{"formula": "pristine (111) facet of Ni", "case": "ordered monolayer of the alkyne C10H18 (R-C≡CH → RCC* + ½ H2, R = octyl), 5.5 molecules per nm², 2 per cell", "xc": "r2SCAN+rVV10 on rev-vdW-DF2 geometries", "remark": "not checked against measurements; uncertain by about 0.2 μB", "ΔM_spin of the FM slab upon adsorption [μB per molecule]": -1.1}